First-principles data

| Crystal | Space group | Case | Method | Remark | top zone-centre optical mode [cm-1] |
|---|---|---|---|---|---|
| palladium selenide (Pd₄Se) | P-42₁c | (001) plane strained biaxially by -3%, remaining dimensions unchanged | DFT (PBEsol) | without LO-TO splitting | 267 |
| Ti-Cu compound TiCu₂ | P6/mmm | - | DFT (r2SCAN) | without LO-TO splitting | 243 |
| ordered Ge₀.₆₂₅Si₀.₃₇₅ | Amm2 | - | PET-OMAD-S (machine-learned potential) | without LO-TO splitting | 453 |
| ordered Ga₀.₂Al₀.₈P | I-4m2 | - | DFT (r2SCAN) | without LO-TO splitting | 486 |
| Mo-Rh-Ga compound MoRh₃Ga₂ | P4/mmm | - | HSEsol | without LO-TO splitting | 264 |
| AgSn2 | Fm-3m | - | PBEsol+D3(BJ) | without LO-TO splitting | 131 |
| HfSi4C5 | P3m1 | - | SevenNet-0 (machine-learned potential) | without LO-TO splitting | 852 |
| Ag₂HgSiS₂Se₂ | C2 | - | DFT (r2SCAN) | without LO-TO splitting | 503 |